First-principles data

orthorhombic RuSn₂ (Cmce) was studied in r2SCAN meta-GGA, where its shear modulus μ equals 49 GPa and its Young modulus equals 128 GPa.
Within r2SCAN meta-GGA, hexagonal AlZr₈N₇ (P6₃/mmc) is found to have a shear modulus μ of 141 GPa and a Young modulus of 348 GPa.
In4Ga (I4/m) was studied in r2SCAN+rVV10, where its shear modulus μ equals 4 GPa and its Young modulus equals 13 GPa.
Within r2SCAN+U, tetragonal Cd₃MnO₄ (I4/mmm) is found to have a shear modulus μ of 55 GPa and a Young modulus of 148 GPa.
hexagonal LiBaC₁₂ (P6/mmm) was studied in r2SCAN meta-GGA, where its shear modulus μ equals 104 GPa and its Young modulus equals 254 GPa.
Within r2SCAN+rVV10, tetragonal ZrNb₂WO₄(AsO₄)₄ (I4) is found to have a shear modulus μ of 58 GPa and a Young modulus of 137 GPa.
Within r2SCAN+rVV10, Zn2Sn2Sb3P (C2) is found to have a shear modulus μ of 30 GPa and a Young modulus of 77 GPa.
Cs2CaTe2 (Cmc21) was studied in r2SCAN+rVV10, where its shear modulus μ equals 7 GPa and its Young modulus equals 18 GPa.
Within r2SCAN meta-GGA, rhombohedral BaPbHf₂(BO₃)₄ (R-3) is found to have a shear modulus μ of 46 GPa and a Young modulus of 121 GPa.
Within r2SCAN meta-GGA, orthorhombic ScVB₃ (Cmcm) is found to have a shear modulus μ of 112 GPa and a Young modulus of 280 GPa.
rhombohedral Lu₃InO₆ (R-3) was studied in r2SCAN meta-GGA, where its shear modulus μ equals 68 GPa and its Young modulus equals 179 GPa.
Within r2SCAN+D4, orthorhombic niobium tetraiodide (Cmc2₁) is found to have a shear modulus μ of 8 GPa and a Young modulus of 20 GPa.